Computed values

crystal & symmetry & method & volume [Å³/atom] \\
\hline
CrCuTe4 & P2/m, monoclinic & PET-OMat-S (machine-learned potential) & 26.6 \\